When Mg3Zn2O5 (C2/m, #12) is calculated with SevenNet-0 (machine-learned potential), the E_form is -2.18 eV/atom.
We ran PBE on Fe3Ni2 (R-3m, #166) (remark: doubtful: it includes the strain energy of another functional's geometry) and found that its E_form is 0.06 eV/atom.
We ran PBE on Ga4TaNb3O16 (I-42m) (remark: doubtful: it includes the strain energy of another functional's geometry) and found that its E_form is -2.26 eV/atom.
We ran r2SCAN+rVV10 on Sn2PtS3Se3 (Cm, #8) and found that its E_form is -0.51 eV/atom.
We ran PET-OMat-S (machine-learned potential) on WCu (P4/nmm, #129) and found that its E_form is 0.33 eV/atom.
We ran LDA on HfSnSe4 (I41/a, #88) (remark: doubtful: it includes the strain energy of another functional's geometry) and found that its E_form is -0.70 eV/atom.
When Al4InGa3N8 (P-4) is calculated with MACE-MPA-0 (machine-learned potential), the E_form is -0.90 eV/atom.
We ran PBE on Sn2GeSi5 (R3m, #160) (remark: doubtful: it includes the strain energy of another functional's geometry) and found that its E_form is 0.14 eV/atom.
We ran LDA on a two-dimensional crystal of WSSe (R3m, #160) (1 layer) and found that its E_form is -0.78 eV/atom.
When Hf2TeSe3 (P3m1, #156) is calculated with PBE+D3(BJ), the E_form is -1.20 eV/atom.
When NiCu (P-6m2) is calculated with PBE, the E_form is 0.03 eV/atom.
We ran LDA on Mo3Ni2 (C2/m, #12) (remark: doubtful: it includes the strain energy of another functional's geometry) and found that its E_form is -0.01 eV/atom.